{"formula": "β-bismuth orthoniobate", "case": "Biᵢ defect", "xc": "r²SCAN with HSE06 band edges", "remark": "further charges may be stable", "zero phonon line (hole capture at charge +1) [eV]": 2.55, "relaxation energy (hole capture at charge +1) [eV]": 0.74, "mean phonon energy (hole capture at charge +1) [meV]": 43, "classical barrier to nonradiative capture (hole capture at charge +1) [eV]": 1.10, "emission peak if radiative (hole capture at charge +1) [eV]": 1.81, "emission width at 300 K (hole capture at charge +1) [eV]": 0.51}